{"formula": "Mo(110) with a (2×1) overlayer of 0.5 ML O in threefold hollow sites", "case": "butanethiol adsorbed, lateral cell area: 1.12 nm²", "xc": "rev-vdW-DF2//r2SCAN+rVV10", "remark": "not checked against measurements", "non-dissociative adsorption energy (negative if bound) [eV]": -1.29}